Relaxed structures from a DFT study of CH3I adsorbed on Al-terminated NiAl(100)

They can include metastable forms and reference structures, such as a clean host or a free molecule. Learned potentials proposed many of the starting structures, and made any amorphous part.

A slab (Al48CH3INi36), relaxed in rev-vdW-DF2 with the first 48 atoms held:
89
Lattice="10.3862 0 0 -3.9947 9.5872 0 0 0 27.5" pbc="T T F"
Al 1.997 0.4 6
Al 5.992 1.198 6
Al -0.399 1.997 6
Al 3.595 2.796 6
Al 7.59 3.595 6
Al 1.198 4.394 6
Al 5.193 5.193 6
Al -1.198 5.992 6
Al 2.796 6.791 6
Al 6.791 7.59 6
Al 0.399 8.389 6
Al 4.394 9.188 6
Ni 0 0 7.44
Ni 3.995 0.799 7.44
Ni 7.989 1.598 7.44
Ni 1.598 2.397 7.44
Ni 5.593 3.196 7.44
Ni -0.799 3.995 7.44
Ni 3.196 4.794 7.44
Ni 7.19 5.593 7.44
Ni 0.799 6.392 7.44
Ni 4.794 7.19 7.44
Ni -1.598 7.989 7.44
Ni 2.397 8.788 7.44
Al 1.997 0.4 8.881
Al 5.992 1.198 8.881
Al -0.399 1.997 8.881
Al 3.595 2.796 8.881
Al 7.59 3.595 8.881
Al 1.198 4.394 8.881
Al 5.193 5.193 8.881
Al -1.198 5.992 8.881
Al 2.796 6.791 8.881
Al 6.791 7.59 8.881
Al 0.399 8.389 8.881
Al 4.394 9.188 8.881
Ni 0 0 10.321
Ni 3.995 0.799 10.321
Ni 7.989 1.598 10.321
Ni 1.598 2.397 10.321
Ni 5.593 3.196 10.321
Ni -0.799 3.995 10.321
Ni 3.196 4.794 10.321
Ni 7.19 5.593 10.321
Ni 0.799 6.392 10.321
Ni 4.794 7.19 10.321
Ni -1.598 7.989 10.321
Ni 2.397 8.788 10.321
Al 1.994 0.386 11.777
Al 5.993 1.2 11.759
Al -0.398 2.004 11.775
Al 3.598 2.8 11.768
Al 7.592 3.598 11.78
Al 1.209 4.391 11.778
Al 5.199 5.197 11.775
Al -1.195 5.998 11.758
Al 2.785 6.783 11.777
Al 6.785 7.598 11.779
Al 0.393 8.379 11.774
Al 4.396 9.192 11.768
Ni 3.999 0.799 13.215
Ni 7.98 1.607 13.235
Ni 1.618 2.366 13.249
Ni 5.605 3.192 13.235
Ni -0.8 4.019 13.247
Ni 7.213 5.6 13.249
Ni 4.758 7.197 13.249
Ni 2.395 8.792 13.215
Ni 10.372 0.029 13.264
Ni 3.228 4.792 13.262
Ni 0.78 6.378 13.297
Ni -1.603 7.966 13.298
Al 2.005 0.385 14.642
Al 5.991 1.197 14.618
Al -0.412 2.032 14.63
Al 3.618 2.781 14.62
Al 1.232 4.361 14.61
Al 5.229 5.195 14.631
Al -1.204 5.981 14.617
Al 2.78 6.792 14.642
Al 6.747 7.607 14.61
Al 0.42 8.419 14.613
Al 4.371 9.203 14.62
Al 7.581 3.582 14.686
I -1.528 5.473 17.295
H 0.648 7.035 17.93
H -0.86 8.056 17.984
C -0.379 7.124 18.296
H -0.466 6.939 19.371

A slab (Al48CH3INi36), relaxed in rev-vdW-DF2 with the first 48 atoms held:
89
Lattice="10.3862 0 0 -3.9947 9.5872 0 0 0 27.5" pbc="T T F"
Al 1.997 0.4 6
Al 5.992 1.198 6
Al -0.399 1.997 6
Al 3.595 2.796 6
Al 7.59 3.595 6
Al 1.198 4.394 6
Al 5.193 5.193 6
Al -1.198 5.992 6
Al 2.796 6.791 6
Al 6.791 7.59 6
Al 0.399 8.389 6
Al 4.394 9.188 6
Ni 0 0 7.44
Ni 3.995 0.799 7.44
Ni 7.989 1.598 7.44
Ni 1.598 2.397 7.44
Ni 5.593 3.196 7.44
Ni -0.799 3.995 7.44
Ni 3.196 4.794 7.44
Ni 7.19 5.593 7.44
Ni 0.799 6.392 7.44
Ni 4.794 7.19 7.44
Ni -1.598 7.989 7.44
Ni 2.397 8.788 7.44
Al 1.997 0.4 8.881
Al 5.992 1.198 8.881
Al -0.399 1.997 8.881
Al 3.595 2.796 8.881
Al 7.59 3.595 8.881
Al 1.198 4.394 8.881
Al 5.193 5.193 8.881
Al -1.198 5.992 8.881
Al 2.796 6.791 8.881
Al 6.791 7.59 8.881
Al 0.399 8.389 8.881
Al 4.394 9.188 8.881
Ni 0 0 10.321
Ni 3.995 0.799 10.321
Ni 7.989 1.598 10.321
Ni 1.598 2.397 10.321
Ni 5.593 3.196 10.321
Ni -0.799 3.995 10.321
Ni 3.196 4.794 10.321
Ni 7.19 5.593 10.321
Ni 0.799 6.392 10.321
Ni 4.794 7.19 10.321
Ni -1.598 7.989 10.321
Ni 2.397 8.788 10.321
Al 2.004 0.409 11.774
Al 5.998 1.19 11.779
Al -0.389 2.005 11.777
Al 3.592 2.791 11.758
Al 7.584 3.591 11.775
Al 1.188 4.397 11.778
Al 5.191 5.19 11.78
Al -1.202 5.989 11.768
Al 2.795 6.784 11.775
Al 6.79 7.589 11.759
Al 0.403 8.402 11.777
Al 4.392 9.184 11.768
Ni 8.025 1.592 13.249
Ni 5.57 3.188 13.248
Ni 3.197 4.77 13.248
Ni 7.178 5.597 13.235
Ni 0.779 6.422 13.249
Ni 4.802 7.181 13.236
Ni -1.602 7.99 13.215
Ni -3.993 9.584 13.215
Ni 4 0.822 13.297
Ni 1.617 2.411 13.297
Ni -0.832 3.997 13.263
Ni 2.411 8.759 13.263
Al 1.977 0.369 14.612
Al 6.036 1.18 14.61
Al -0.383 1.997 14.642
Al 3.602 2.807 14.617
Al 7.553 3.594 14.631
Al 1.164 4.428 14.61
Al -1.222 6.007 14.62
Al 2.808 6.756 14.631
Al 6.792 7.592 14.617
Al 0.392 8.403 14.642
Al 4.417 9.172 14.62
Al 5.202 5.206 14.685
I 3.926 3.311 17.295
H 1.761 1.739 17.945
H 3.271 0.72 17.958
C 2.795 1.647 18.292
H 2.899 1.817 19.367

A slab (Al48CH3INi36), relaxed in rev-vdW-DF2 with the first 48 atoms held:
89
Lattice="10.3862 0 0 -3.9947 9.5872 0 0 0 27.5" pbc="T T F"
Al 1.997 0.4 6
Al 5.992 1.198 6
Al -0.399 1.997 6
Al 3.595 2.796 6
Al 7.59 3.595 6
Al 1.198 4.394 6
Al 5.193 5.193 6
Al -1.198 5.992 6
Al 2.796 6.791 6
Al 6.791 7.59 6
Al 0.399 8.389 6
Al 4.394 9.188 6
Ni 0 0 7.44
Ni 3.995 0.799 7.44
Ni 7.989 1.598 7.44
Ni 1.598 2.397 7.44
Ni 5.593 3.196 7.44
Ni -0.799 3.995 7.44
Ni 3.196 4.794 7.44
Ni 7.19 5.593 7.44
Ni 0.799 6.392 7.44
Ni 4.794 7.19 7.44
Ni -1.598 7.989 7.44
Ni 2.397 8.788 7.44
Al 1.997 0.4 8.881
Al 5.992 1.198 8.881
Al -0.399 1.997 8.881
Al 3.595 2.796 8.881
Al 7.59 3.595 8.881
Al 1.198 4.394 8.881
Al 5.193 5.193 8.881
Al -1.198 5.992 8.881
Al 2.796 6.791 8.881
Al 6.791 7.59 8.881
Al 0.399 8.389 8.881
Al 4.394 9.188 8.881
Ni 0 0 10.321
Ni 3.995 0.799 10.321
Ni 7.989 1.598 10.321
Ni 1.598 2.397 10.321
Ni 5.593 3.196 10.321
Ni -0.799 3.995 10.321
Ni 3.196 4.794 10.321
Ni 7.19 5.593 10.321
Ni 0.799 6.392 10.321
Ni 4.794 7.19 10.321
Ni -1.598 7.989 10.321
Ni 2.397 8.788 10.321
Al 1.999 0.406 11.775
Al 5.995 1.202 11.768
Al -0.397 2.001 11.78
Al 3.605 2.793 11.779
Al 7.595 3.6 11.775
Al 1.202 4.399 11.758
Al 5.182 5.186 11.777
Al -1.205 6 11.779
Al 2.79 6.782 11.774
Al 6.793 7.594 11.768
Al 0.397 8.375 11.777
Al 4.395 9.189 11.759
Ni 10.378 0.01 13.235
Ni 4.014 0.768 13.249
Ni 8.002 1.594 13.235
Ni 1.597 2.42 13.249
Ni -0.777 4.002 13.249
Ni 7.155 5.6 13.249
Ni 4.792 7.195 13.215
Ni 2.401 8.789 13.216
Ni 5.625 3.195 13.262
Ni 3.176 4.78 13.297
Ni 0.794 6.368 13.297
Ni -1.611 8.017 13.262
Al 1.986 0.433 14.63
Al 6.015 1.185 14.62
Al 3.629 2.762 14.609
Al 7.626 3.598 14.631
Al 1.192 4.383 14.618
Al 5.176 5.194 14.642
Al -1.242 6.01 14.61
Al 2.817 6.822 14.612
Al 6.769 7.606 14.62
Al 0.407 8.373 14.642
Al 4.394 9.187 14.618
Al -0.409 1.984 14.686
I 0.865 3.891 17.299
H 3.02 5.474 17.958
H 1.506 6.487 17.953
C 1.984 5.564 18.296
H 1.871 5.398 19.371

A slab (Al48CH3INi36), relaxed in rev-vdW-DF2 with the first 48 atoms held:
89
Lattice="10.3862 0 0 -3.9947 9.5872 0 0 0 27.5" pbc="T T F"
Al 1.997 0.4 6
Al 5.992 1.198 6
Al -0.399 1.997 6
Al 3.595 2.796 6
Al 7.59 3.595 6
Al 1.198 4.394 6
Al 5.193 5.193 6
Al -1.198 5.992 6
Al 2.796 6.791 6
Al 6.791 7.59 6
Al 0.399 8.389 6
Al 4.394 9.188 6
Ni 0 0 7.44
Ni 3.995 0.799 7.44
Ni 7.989 1.598 7.44
Ni 1.598 2.397 7.44
Ni 5.593 3.196 7.44
Ni -0.799 3.995 7.44
Ni 3.196 4.794 7.44
Ni 7.19 5.593 7.44
Ni 0.799 6.392 7.44
Ni 4.794 7.19 7.44
Ni -1.598 7.989 7.44
Ni 2.397 8.788 7.44
Al 1.997 0.4 8.881
Al 5.992 1.198 8.881
Al -0.399 1.997 8.881
Al 3.595 2.796 8.881
Al 7.59 3.595 8.881
Al 1.198 4.394 8.881
Al 5.193 5.193 8.881
Al -1.198 5.992 8.881
Al 2.796 6.791 8.881
Al 6.791 7.59 8.881
Al 0.399 8.389 8.881
Al 4.394 9.188 8.881
Ni 0 0 10.321
Ni 3.995 0.799 10.321
Ni 7.989 1.598 10.321
Ni 1.598 2.397 10.321
Ni 5.593 3.196 10.321
Ni -0.799 3.995 10.321
Ni 3.196 4.794 10.321
Ni 7.19 5.593 10.321
Ni 0.799 6.392 10.321
Ni 4.794 7.19 10.321
Ni -1.598 7.989 10.321
Ni 2.397 8.788 10.321
Al 2.004 0.409 11.774
Al 5.998 1.19 11.778
Al -0.388 2.005 11.777
Al 3.592 2.791 11.758
Al 7.585 3.591 11.775
Al 1.188 4.397 11.779
Al 5.191 5.19 11.78
Al -1.202 5.989 11.768
Al 2.795 6.784 11.775
Al 6.79 7.589 11.759
Al 0.402 8.402 11.777
Al 4.392 9.184 11.768
Ni 8.025 1.592 13.249
Ni 5.57 3.187 13.248
Ni 3.198 4.77 13.248
Ni 7.178 5.597 13.235
Ni 0.779 6.421 13.248
Ni 4.802 7.18 13.236
Ni -1.602 7.99 13.215
Ni -3.993 9.583 13.215
Ni 4 0.822 13.297
Ni 1.617 2.411 13.298
Ni -0.831 3.997 13.263
Ni 2.411 8.759 13.263
Al 1.977 0.369 14.612
Al 6.036 1.18 14.609
Al -0.383 1.997 14.642
Al 3.602 2.806 14.617
Al 7.554 3.594 14.631
Al 1.165 4.428 14.61
Al -1.221 6.007 14.62
Al 2.808 6.756 14.631
Al 6.792 7.592 14.618
Al 0.392 8.403 14.642
Al 4.417 9.172 14.62
Al 5.202 5.206 14.686
I 3.942 3.302 17.296
H 3.308 0.704 17.948
H 1.792 1.713 17.956
C 2.829 1.625 18.292
H 2.944 1.788 19.367

A slab (Al48CH3INi36), relaxed in rev-vdW-DF2 with the first 48 atoms held:
89
Lattice="10.3862 0 0 -3.9947 9.5872 0 0 0 27.5" pbc="T T F"
Al 1.997 0.4 6
Al 5.992 1.198 6
Al -0.399 1.997 6
Al 3.595 2.796 6
Al 7.59 3.595 6
Al 1.198 4.394 6
Al 5.193 5.193 6
Al -1.198 5.992 6
Al 2.796 6.791 6
Al 6.791 7.59 6
Al 0.399 8.389 6
Al 4.394 9.188 6
Ni 0 0 7.44
Ni 3.995 0.799 7.44
Ni 7.989 1.598 7.44
Ni 1.598 2.397 7.44
Ni 5.593 3.196 7.44
Ni -0.799 3.995 7.44
Ni 3.196 4.794 7.44
Ni 7.19 5.593 7.44
Ni 0.799 6.392 7.44
Ni 4.794 7.19 7.44
Ni -1.598 7.989 7.44
Ni 2.397 8.788 7.44
Al 1.997 0.4 8.881
Al 5.992 1.198 8.881
Al -0.399 1.997 8.881
Al 3.595 2.796 8.881
Al 7.59 3.595 8.881
Al 1.198 4.394 8.881
Al 5.193 5.193 8.881
Al -1.198 5.992 8.881
Al 2.796 6.791 8.881
Al 6.791 7.59 8.881
Al 0.399 8.389 8.881
Al 4.394 9.188 8.881
Ni 0 0 10.321
Ni 3.995 0.799 10.321
Ni 7.989 1.598 10.321
Ni 1.598 2.397 10.321
Ni 5.593 3.196 10.321
Ni -0.799 3.995 10.321
Ni 3.196 4.794 10.321
Ni 7.19 5.593 10.321
Ni 0.799 6.392 10.321
Ni 4.794 7.19 10.321
Ni -1.598 7.989 10.321
Ni 2.397 8.788 10.321
Al 1.986 0.392 11.777
Al 5.986 1.207 11.779
Al -0.406 1.988 11.774
Al 3.597 2.801 11.768
Al 7.587 3.582 11.777
Al 1.199 4.396 11.759
Al 5.195 5.2 11.775
Al -1.195 5.996 11.768
Al 2.799 6.794 11.78
Al 6.801 7.587 11.779
Al 0.405 8.393 11.775
Al 4.398 9.193 11.758
Ni 3.959 0.805 13.249
Ni 1.596 2.401 13.214
Ni -0.795 3.995 13.214
Ni 3.187 4.803 13.236
Ni 7.21 5.563 13.249
Ni 0.812 6.387 13.236
Ni 4.793 7.215 13.249
Ni 2.42 8.796 13.249
Ni 7.984 1.575 13.297
Ni 5.578 3.225 13.263
Ni -1.565 7.988 13.263
Ni 6.372 9.574 13.297
Al 1.981 0.401 14.642
Al 5.948 1.217 14.609
Al -0.379 2.028 14.612
Al 3.572 2.812 14.62
Al 7.597 3.581 14.642
Al 1.197 4.392 14.618
Al 5.181 5.228 14.631
Al -1.175 5.977 14.62
Al 6.825 7.557 14.61
Al 0.436 8.39 14.631
Al 4.388 9.178 14.617
Al 2.788 6.778 14.686
I 4.061 8.687 17.298
H -0.178 0.694 17.934
H 8.688 1.698 17.96
C 9.176 0.776 18.288
H 9.081 0.604 19.364
